Simulation summary

RbSrF3 (rubidium strontium fluoride) (#161); r²SCAN+rVV10; formation energy -3.68 eV per atom
AgVTeO6 (#163); r²SCAN+U; density 5.60 g/cm³; energy above competing phases 33 meV/atom
LiPbCl3 (lithium lead chloride) (#161); HSE06; calculated least direct gap 5.10 eV
Li2AgF6 (lithium silver fluoride) (#136); HSE06; volume 11.5 Å³ per atom